Simulation summary

- FePdNi4 [C2/m], (100) surface, 11.3 Å film: PBEsol surface energy σ 2.59 J/m²
- Cs2TeO2F4 [C2/m], (010) facet, 9.4 Å film: SevenNet-l3i5 (machine-learned potential) surface energy σ 0.17 J/m²
- Ag2SbF8 [C2/m], (010) facet, 7.7 Å film: HSE06 (remark: doubtful: it includes the strain energy of another functional's geometry) surface energy σ 0.09 J/m²
- CdHg2SeTe2 [Cmc21], (100) facet, 20.2 Å film: r2SCAN+SOC (remark: doubtful: it includes the strain energy of another functional's geometry) surface energy σ 0.13 J/m²
- Ni-Cu-Al compound Ni2CuAl2 [P3m1], (11-20) facet, 4.0 Å film: r2SCAN+rVV10 surface energy σ 1.91 J/m²
- V4AuSiC2 [P-6m2], (11-20) facet, 4.4 Å film: vdW-DF-C09 (remark: doubtful: it includes the strain energy of another functional's geometry) surface energy σ 3.10 J/m²
- Cd2SnGeP4 [I-4], (100) facet, 14.5 Å film: MS0 (remark: doubtful: it includes the strain energy of another functional's geometry) surface energy σ 0.76 J/m²
- Ca-Pt-Au compound Ca2PtAu [P21/m], (010) facet, 6.6 Å film: r2SCAN+SOC (remark: doubtful: it includes the strain energy of another functional's geometry) surface energy σ 0.95 J/m²
- Ca-Co-Sn compound CaCo2Sn2 [I4/mmm], (100) facet, 4.2 Å film: PBEsol surface energy σ 1.04 J/m²
- Sr2PdO4 (strontium palladium oxide) [Pbam], (010) facet, 14.6 Å film: OFR2 (remark: doubtful: it includes the strain energy of another functional's geometry) surface energy σ 1.61 J/m²
- niobium gallium carbide MAX phase [P63/mmc], (11-20) facet, 6.2 Å film: PBEsol surface energy σ 2.71 J/m²
- TiNiP (titanium nickel phosphide) [Pnma], (001) facet, 10.3 Å film: PBEsol surface energy σ 2.50 J/m²
- Sr-Au-Sn compound Sr3Au2Sn2 [C2/m], (001) facet, 15.1 Å film: optPBE-vdW (remark: doubtful: it includes the strain energy of another functional's geometry) surface energy σ 0.72 J/m²
- RbZnP (rubidium zinc phosphide) [P63/mmc], (11-20) facet, 4.1 Å film: PBEsol surface energy σ 0.43 J/m²
- La-Y-Bi compound LaYBi2 [R-3m], (11-20) facet, 11.3 Å film: r²SCAN surface energy σ 1.00 J/m²
- TiSiC2 [R3m], (11-20) facet, 6.3 Å film: r²SCAN (remark: doubtful: the cells may differ in a second way, such as a distortion that only some of them made, so their differences needn't come from the stated change) surface energy σ 2.01 J/m²
- Rh4InSe8 (rhodium indium selenide) [F-43m], (001) facet, 15.8 Å film: MACE-MPA-0 (machine-learned potential) surface energy σ 0.38 J/m²
- WCrO4 (tungsten chromium oxide) [Cmmm], (010) facet, 10.0 Å film: PBEsol (remark: not the ground state) surface energy σ 0.91 J/m²
- In4SnTe5 (indium tin telluride) [I4/mmm], (100) facet, 6.6 Å film: r²SCAN surface energy σ 0.34 J/m²
- TiTaMnIr [F-43m], (110) surface, 8.7 Å film: rMS-RPBEl (remark: doubtful: it includes the strain energy of another functional's geometry) surface energy σ 2.32 J/m²
- InAl3P2Sb2 [R3m], (11-20) facet, 10.5 Å film: PBEsol surface energy σ 0.61 J/m²
- Ru-Pt compound RuPt [R-3m], (11-20) facet, 8.1 Å film: PBEsol surface energy σ 2.71 J/m²
- Cs3BP2 [C2/c], (110) facet, 6.6 Å film: PET-OMat-S (machine-learned potential) surface energy σ 0.15 J/m²
- Sr2N2Cl [C2/c], (010) facet, 8.1 Å film: LDA (remark: doubtful: it includes the strain energy of another functional's geometry) surface energy σ 0.91 J/m²
- Mg2AgGaS4 [I-42m], (100) surface, 14.2 Å film: SevenNet-0 (machine-learned potential) surface energy σ 0.81 J/m²
- Cs2MoOCl5 [I4mm], (100) surface, 3.6 Å film: PBEsol surface energy σ 0.12 J/m²
- β-RbCuC2, (110) facet, 9.5 Å film: PET-OMat-S (machine-learned potential) surface energy σ 0.12 J/m²
- Hf2TiMoN2 (hafnium titanium molybdenum nitride) [Amm2], (010) facet, 11.2 Å film: HISS (remark: doubtful: it includes the strain energy of another functional's geometry) surface energy σ 2.70 J/m²
- Ag-Cu compound Ag7Cu2 [P-3m1], (10-11) facet, 9.7 Å film: PBEsol surface energy σ 1.15 J/m²
- AuBiTe (gold bismuth telluride) [P213], (001) facet, 6.9 Å film: PET-OMat-S (machine-learned potential) surface energy σ 0.18 J/m²
- V-W-Pd compound VWPd4 [P4/mmm], (101) facet, 10.6 Å film: r²SCAN (remark: doubtful) surface energy σ 2.06 J/m²
- W-Pd compound WPd8 [I4/mmm], (110) facet, 5.8 Å film: r²SCAN surface energy σ 1.56 J/m²